Calculated properties

Task: estimate the harmonic transition-state theory on r2SCAN+rVV10//rev-vdW-DF2 result for the loss of one H atom from adsorbed H₂O to the Rh(111) surface, leaving OH* and H* (remark: the same calculation in rev-vdW-DF2 missed its lab check on barriers; the slab's lower magnetic state isn't used).
Answer: log10 of the rate constant of the forward reaction in s⁻¹ at 200 °C 3.9, log10 of the rate constant of the forward reaction in s⁻¹ at 300 °C 5.4, log10 of the rate constant of the forward reaction in s⁻¹ at 400 °C 6.4, log10 of the reverse rate coefficient in s⁻¹ per surface site at 300 °C, for unit coverages of the reacting species 4.1 and log10 of the reactive sticking probability at 300 °C -4.2

Q: What does harmonic transition-state theory on optB88-vdW//rev-vdW-DF2 give for the H₂O* + I* → HI* + OH* step on the (0001) surface of Ru (remark: the same calculation in rev-vdW-DF2 missed its lab check on barriers)?
A: The log₁₀(k1/s⁻¹), forward step, per site with θ = 1 for each adsorbed reactant, T = 200 °C is -5.8, the log₁₀(k1/s⁻¹), forward step, per site with θ = 1 for each adsorbed reactant, T = 300 °C is -2.7, the log₁₀(k1/s⁻¹), forward step, per site with θ = 1 for each adsorbed reactant, T = 400 °C is -0.5 and the log10 of the reverse rate coefficient in s⁻¹ per surface site at 300 °C, for unit coverages of the reacting species is 12.4.

Task: estimate the harmonic transition-state theory on rev-vdW-DF2 result for the reaction PH* → H* + P* on Mo/N-terminated β-Mo2N(001) (remark: this method missed its lab check on barriers; the program warned about an electronic state; the saddle is mainly another motion than the bond's breaking).
Answer: log10 of the rate constant of the forward reaction in s⁻¹ at 200 °C 10.0, log10 of the rate constant of the forward reaction in s⁻¹ at 300 °C 10.6 and log10 of the rate constant of the forward reaction in s⁻¹ at 400 °C 11.0

Q: What does harmonic transition-state theory on optB88-vdW//rev-vdW-DF2 give for the reaction N(CH3)2* → CH3NCH2* + H* on N/Ti-terminated TiN(100) (remark: the same calculation in rev-vdW-DF2 missed its lab check on barriers; the saddle has no imaginary mode on a rigid slab)?
A: The log10 of the rate constant of the forward reaction in s⁻¹ at 200 °C is 3.1, the log10 of the rate constant of the forward reaction in s⁻¹ at 300 °C is 4.7, the log10 of the rate constant of the forward reaction in s⁻¹ at 400 °C is 5.8 and the log10 of the reverse rate coefficient in s⁻¹ per surface site at 300 °C, for unit coverages of the reacting species is 12.4.

Task: estimate the harmonic transition-state theory on RPBE//rev-vdW-DF2 result for surface decomposition of SiHCH₃* to SiCH₃* + H* on the Si termination of NbSi₂(101̄2).
Answer: log10 of the rate constant of the forward reaction in s⁻¹ at 200 °C 13.0, log10 of the rate constant of the forward reaction in s⁻¹ at 300 °C 13.1, log10 of the rate constant of the forward reaction in s⁻¹ at 400 °C 13.1 and log10 of the reverse rate coefficient in s⁻¹ per surface site at 300 °C, for unit coverages of the reacting species 9.8

Q: What does harmonic transition-state theory on rev-vdW-DF2 give for CH₂NH₂* dissociation into CH₂NH* and H* on the Si-terminated C49-TiSi₂(021) surface (a < c < b) (remark: this method missed its lab check on barriers; the surface itself rearranges)?
A: The log10 of the rate constant of the forward reaction in s⁻¹ at 200 °C is 2.1, the log10 of the rate constant of the forward reaction in s⁻¹ at 300 °C is 4.0, the log10 of the rate constant of the forward reaction in s⁻¹ at 400 °C is 5.3 and the log10 of the reverse rate coefficient in s⁻¹ per surface site at 300 °C, for unit coverages of the reacting species is 3.6.

Q: What does harmonic transition-state theory on rev-vdW-DF2 give for CHOH* → CH* + OH* on Si-terminated tetragonal MoSi₂(112) (remark: this method missed its lab check on barriers; the surface itself rearranges)?
A: The log10 of the rate constant of the forward reaction in s⁻¹ at 200 °C is 6.6, the log10 of the rate constant of the forward reaction in s⁻¹ at 300 °C is 7.7, the log10 of the rate constant of the forward reaction in s⁻¹ at 400 °C is 8.5 and the log10 of the reverse rate coefficient in s⁻¹ per surface site at 300 °C, for unit coverages of the reacting species is -9.5.

Q: What does harmonic transition-state theory on rev-vdW-DF2 give for the reaction Mo(acac)* → Mo(CH3C(O)CC(CH3)O)* + H* on Mo(110) (acac: acetylacetonate) (remark: this method missed its lab check on barriers)?
A: The log10 of the rate constant of the forward reaction in s⁻¹ at 200 °C is 8.2, the log10 of the rate constant of the forward reaction in s⁻¹ at 300 °C is 9.1, the log10 of the rate constant of the forward reaction in s⁻¹ at 400 °C is 9.8 and the log10 of the reverse rate coefficient in s⁻¹ per surface site at 300 °C, for unit coverages of the reacting species is 4.7.

Q: What does harmonic transition-state theory on optB88-vdW//rev-vdW-DF2 give for the loss of one H atom from adsorbed CH₃C(C)OH to the Ir(111) surface, leaving CH₃C(C)O* and H* (remark: the same calculation in rev-vdW-DF2 missed its lab check on barriers)?
A: The log10 of the rate constant of the forward reaction in s⁻¹ at 200 °C is 10.2, the log10 of the rate constant of the forward reaction in s⁻¹ at 300 °C is 10.8, the log10 of the rate constant of the forward reaction in s⁻¹ at 400 °C is 11.2 and the log10 of the reverse rate coefficient in s⁻¹ per surface site at 300 °C, for unit coverages of the reacting species is 10.2.

Task: estimate the harmonic transition-state theory on RPBE//rev-vdW-DF2 result for the reaction CH₃CHNHCH₃(a) → CH₃CNHCH₃(a) + H(a) on δ-Ni₂Si(100), Ni termination, b < a < c axis convention.
Answer: log10 of the rate constant of the forward reaction in s⁻¹ at 200 °C 7.9, log10 of the rate constant of the forward reaction in s⁻¹ at 300 °C 8.9, log10 of the rate constant of the forward reaction in s⁻¹ at 400 °C 9.7 and log10 of the reverse rate coefficient in s⁻¹ per surface site at 300 °C, for unit coverages of the reacting species 7.8

Q: What does harmonic transition-state theory on RPBE//rev-vdW-DF2 give for the dissociation step *Co(C₂H₅)Cl → *CoCl + *C₂H₅ on the (110) facet of CoAl terminated by both Al and Co (remark: the program warned about an electronic state)?
A: The log10 of the rate constant of the forward reaction in s⁻¹ at 200 °C is 9.8, the log10 of the rate constant of the forward reaction in s⁻¹ at 300 °C is 10.2, the log10 of the rate constant of the forward reaction in s⁻¹ at 400 °C is 10.5 and the log10 of the reverse rate coefficient in s⁻¹ per surface site at 300 °C, for unit coverages of the reacting species is 7.8.

Task: estimate the harmonic transition-state theory on r2SCAN+rVV10//rev-vdW-DF2 result for CHC* dissociation into CH* and C* on the Al-terminated γ-TiAl(110) surface (remark: the same calculation in rev-vdW-DF2 missed its lab check on barriers; the slab's lower magnetic state isn't used).
Answer: log10 of the rate constant of the forward reaction in s⁻¹ at 200 °C 3.3, log10 of the rate constant of the forward reaction in s⁻¹ at 300 °C 5.0, log10 of the rate constant of the forward reaction in s⁻¹ at 400 °C 6.3 and log10 of the reverse rate coefficient in s⁻¹ per surface site at 300 °C, for unit coverages of the reacting species 2.3

Q: What does harmonic transition-state theory on rev-vdW-DF2 give for the loss of one O atom from adsorbed CH₂C(O)N to the Cu(111) surface, leaving CH₂CN* and O* (remark: this method missed its lab check on barriers)?
A: The log10 of the rate constant of the forward reaction in s⁻¹ at 200 °C is 4.7, the log10 of the rate constant of the forward reaction in s⁻¹ at 300 °C is 6.2, the log10 of the rate constant of the forward reaction in s⁻¹ at 400 °C is 7.3 and the log10 of the reverse rate coefficient in s⁻¹ per surface site at 300 °C, for unit coverages of the reacting species is 6.0.

Task: estimate the harmonic transition-state theory on r2SCAN+rVV10//rev-vdW-DF2 result for scission of chemisorbed SiN into N and Si adatoms on Si-terminated CoSi₂(111) (remark: the same calculation in rev-vdW-DF2 missed its lab check on barriers; the surface itself rearranges).
Answer: log10 of the rate constant of the forward reaction in s⁻¹ at 200 °C -3.4, log10 of the rate constant of the forward reaction in s⁻¹ at 300 °C -0.6, log10 of the rate constant of the forward reaction in s⁻¹ at 400 °C 1.4 and log10 of the reverse rate coefficient in s⁻¹ per surface site at 300 °C, for unit coverages of the reacting species 5.6

Q: What does harmonic transition-state theory on RPBE//rev-vdW-DF2 give for the dissociation step *Sc(CH₃)Br₂ → *ScBr₂ + *CH₃ on the (111) facet of Al₃Sc terminated by both Al and Sc?
A: The log10 of the rate constant of the forward reaction in s⁻¹ at 200 °C is 6.4, the log10 of the rate constant of the forward reaction in s⁻¹ at 300 °C is 7.6, the log10 of the rate constant of the forward reaction in s⁻¹ at 400 °C is 8.4 and the log10 of the reverse rate coefficient in s⁻¹ per surface site at 300 °C, for unit coverages of the reacting species is 8.8.

Task: estimate the harmonic transition-state theory on RPBE//rev-vdW-DF2 result for the reaction Ni(CO)4* → Ni(CO)3* + CO* on Al/Ni-terminated NiAl(110) precovered with 4.3 C2H5 per nm² (slab cell with a surface area of 0.94 nm²) (remark: the layer rearranges into a higher form than its reference, and a lower one may exist; may be too fast, as any rise to the separated fragments isn't counted; the reactant is unbound in this method, so this means little).
Answer: log10 of the rate constant of the forward reaction in s⁻¹ at 200 °C -13.9, log10 of the rate constant of the forward reaction in s⁻¹ at 300 °C -9.7 and log10 of the rate constant of the forward reaction in s⁻¹ at 400 °C -6.7